Mn on Ir's site in IrAl in Pm-3m was studied in PBEsol on r2SCAN geometries (remark: not checked against measurements; may not be converged with the cell's size), where its heat of solution of manganese (references: bulk Mn and bulk Ir) equals 0.61 eV.
Within ωB97X-D3(BJ), the reactant complex of the gas-phase ligand exchange Cu(acac)2 + SiH2I2 → Cu(acac)I + SiH2IOC(CH3)(CHC(CH3)(O)) (doublet; acac: acetylacetonate) is found to have a distance between the Si and O atoms that become bonded in the reaction of 3.07 Å and a Mayer bond order of the new Si–O bond made by the reaction of 0.04.
Within optB88-vdW on rev-vdW-DF2 geometries, an ordered monolayer of the thiol C6H5F9S (R-SH → RS* + ½ H2, R = 1H,1H,2H,2H-perfluorohexyl) on unmodified RuAl (110) surface (2.66 molecules per square nanometre, with 1 in the computational cell) (remark: this kind of calculation missed its lab check; r2SCAN+rVV10's magnetism here may be an artefact; such changes were mostly too negative; noisy by about 0.05 eV) is found to have a work function change upon coating of 0.12 eV.
Within rev-vdW-DF2//r2SCAN+rVV10, the reaction O(surface) + F2(g) → 2 F(surface) + 1/2 O2(g) on TiO2 (anatase) (001) surface, clean before treatment, with O loss of 5.5 atoms/nm² compensated by 2 F per lost O (periodic surface cell, 1.28 nm² in area) (remark: not checked against measurements; the starting surface has a lower form) is found to have a cumulative average reaction energy up to this coverage, starting from zero of -4.79 eV.
Within harmonic transition-state theory on rev-vdW-DF2, the reaction Mo(C6H6)(CO)3* → Mo(cyclo[CCHCHCHCHCH])(CO)3* + H* on Mo(110) precovered with 11.4 O per nm² (slab area 1.75 × 10⁻¹⁴ cm² per cell) (remark: this method missed its lab check on clean surfaces' barriers; the layer has a lower arrangement that the search missed; the layer rearranges into a higher form than its reference, and a lower one may exist; any barrier to entering the layer is left out) is found to have a common logarithm of the reaction probability per surface collision from the gas phase at 300 °C, layer blocking not included of -5.8.
A W interstitial in cubic ordered Ga0.25Al0.75P in No. 215 (atomically ordered alloy) was studied in r2SCAN with HSE06 band edges (remark: a lower state may be missing), where its E_ZPL (hole capture, initial charge 0) equals 1.27 eV, its Franck–Condon shift for hole capture at charge 0 equals 0.17 eV, its average phonon energy for hole capture in charge state 0 equals 41 meV, its lower bound on the electron–phonon coupling strength (Huang–Rhys S) for hole capture at defect charge 0 equals 4.1, its ΔE_b (classical, nonradiative hole capture, q = 0) equals 1.81 eV and its PL FWHM (300 K, hole capture, initial charge 0) equals 0.24 eV.
Within HISS, H_i near the HfO2/InAs(001) interface with In termination (0.8 Å into the amorphous HfO2 from interface 1, the upper cation-terminated (001) face of InAs against HfO2, bonded to 1 O at charge +1, bonded to 1 Hf + 1 In at charge -1) (remark: one site in one model; shallow levels aren't counted) is found to have a stable charge state q for E_F anywhere in the InAs band gap of 1 e.
the reaction Al(N(CH3)3)* → Al* + N(CH3)3* on Al-terminated D023-ZrAl3(110) was studied in rev-vdW-DF2 (remark: this method puts whole depositions too far uphill), where its ΔE_r (each adsorbed species calculated separately) equals -0.34 eV.
Within HSE06 on r2SCAN geometries, an O atom (bonded to 3 In and 1 Zn; 3.87 Å from the defect) at interstitial H (charge -1; as H on metal; nearest metals In at 1.8 Å, Zn at 1.9 Å, In at 2.8 Å, Zn at 2.9 Å and In at 2.9 Å) in amorphous In-Zn oxide (In:Zn = 5:1) (remark: such values missed their lab check; a learned potential made the glass; usually not the lowest form at this charge) is found to have a ¹⁷O quadrupolar coupling constant C_Q of 1.70 MHz.
Within PBE0-D3(BJ)//ωB97X-D3(BJ), the gas-phase protolysis Al(CH3CH(CH3)O)(CH3)2 + CH3C(O)OH → Al(CH3C(O)O)(CH3)2 + CH3CH(CH3)OH is found to have a heat of reaction ΔH at 298 K of -75.0 kJ mol⁻¹.
Within GGA-PBEsol, the band of the umbrella of CH3 bonded to N (4 modes per cell) at the reacting site after the step Hf-O-H* + SiH(NMe2)3 → Hf-O-SiH(NMe2)2* + HNMe2 (earlier: HfCl4 binds at O-H and loses Cl as HCl, then H2O replaces the grafted group's Cl with OH, releasing HCl (three times)) on (101) surface of α-cristobalite SiO2 with 4.9 Q³ silanols/nm² (computational cell 1.6 nm² in area) (remark: such values missed their lab check in r2SCAN+rVV10; the product may have lower forms) is found to have an intensity-weighted band center in the harmonic approximation of 1375 cm^-1.
Within harmonic transition-state theory on rev-vdW-DF2, the reaction NiCp(NO)* → Ni(cyclo[CCHCHCHCH])(NO)* + H* on Al/Ni-terminated NiAl(110) precovered with 10.7 H per nm² (0.94 nm² cell) (remark: this method missed its lab check on clean surfaces' barriers; the barrier may be too high, as the path starts above the reactants' lowest state; the layer rearranges into a higher form than its reference, and a lower one may exist; may be too fast, as any rise to the separated fragments isn't counted) is found to have a common logarithm of the reaction probability per surface collision from the gas phase at 300 °C, layer blocking not included of -7.7.
Within B3LYP-D4/C-PCM, the third intermediate in the aqueous cleavage of the Si-N bond of Si(OH)3-NHSiH3 (a cluster model of silicon nitride) by F⁻ (6 further explicit waters, etchant at 1 mol/L, associative path; at this point: adduct) is found to have a distance between the central Si and the leaving N of 2.110 Å, an interatomic distance between Si and F in the new bond of 1.718 Å and a new bond–leaving group bond angle of 172 deg.
Within r²SCAN, Be on In's site next to P on In's site in zinc-blende InP in F-43m (charge +1, Cs symmetry, local vibrational mode: the 11th highest of 14 found about its light atoms, mostly of atoms other than the defect's Be and P, in a phonon gap) (remark: its lab check passed, but had no case like this; further local modes may be missing; the cell may be too small) is found to have a harmonic wavenumber ν̃ of 237 cm^-1.
B on N's site in BN in F-43m (net spin 2 μB at charge 0 and 1 μB at charge -1) was studied in DD-r2SCAN (remark: the spin is unsure; from an extrapolated curve; such barriers missed their lab check, and real ones can be far lower), where its classical electron-capture energy barrier from the crossing of the configuration-coordinate curves, initial charge 0 equals 2.26 eV and its classical barrier for hole capture at charge state -1 (configuration-coordinate diagram) equals 1.75 eV.
A free-standing 0.59 nm thick (001) film of TaAs in I41md (4 atomic layers, unlike faces with the top one Ta-terminated, with 8.4 F atoms/nm² adsorbed in an ordered layer on the top face, 300 K, current along the less conductive in-plane <100> axis) was studied in PBEsol + non-self-consistent spin-orbit coupling on rescaled r2SCAN geometries (remark: not checked against measurements), where its ballistic conductance per unit width at E − E_F = -0.2 eV equals 3.78 G₀/nm, its ballistic conductance per unit width at E − E_F = -0.1 eV equals 3.93 G₀/nm, its ballistic conductance per unit width at E − E_F = +0.1 eV equals 3.31 G₀/nm and its ballistic conductance per unit width at E − E_F = +0.2 eV equals 2.70 G₀/nm.